DFT results

According to r²SCAN+rVV10 on r²SCAN geometries, (100) cleavage through a layer of substitutional Be on Mo sites in Mo (Im3̄m) (beryllium sheet concentration 2.52/nm², equivalent to 1 in every 4 primitive planar cells, neutral supercell, split at an interlayer distance of 1.58 Å) (remark: not checked against measurements; r2SCAN probably overstates the clean faces' magnetism) has a rigid ΔW_sep per Be atom (doped minus pure crystal) of -1.73 eV, a critical stress σ_c for rigid cleavage, estimated at the r²SCAN peak-stress opening of 42.3 GPa and a relative change in cohesive strength vs. the pure crystal (estimated at the r2SCAN peak-stress separation) of -5.2 %.